Simulation summary

| compound | space group | method | mean atomic volume [Å³/atom] |
|---|---|---|---|
| SrSnTi₂O₆ | I4̄2m | PBEsol | 11.8 |